First-principles data

Ga$_{2}$N$_{2}$OSZn$_{2}$ (Pm) / HSE06 / volume 13.5 Å³ per atom
Mo$_{4}$SSe$_{6}$Te (P1) / rVV10 / volume 22.3 Å³ per atom
Ba$_{3}$Bi$_{2}$Li$_{2}$NaSb (Amm2) / BEEF-vdW / volume 35.2 Å³ per atom
Ba$_{3}$MgO (Pm-3m) / WC / volume 33.6 Å³ per atom
Ca$_{2}$H$_{6}$Ru (Fm-3m) / r2SCAN+D3(BJ)-ATM / volume 10.1 Å³ per atom
FLa$_{2}$NSe (C2/m) / HSE06 / volume 22.1 Å³ per atom
IrP$_{2}$ (iridium diphosphide) (P2$_{1}$/c) / LDA / volume 15.0 Å³ per atom
Rb2TiF5 (Immm) / PBEsol / volume 18.5 Å³ per atom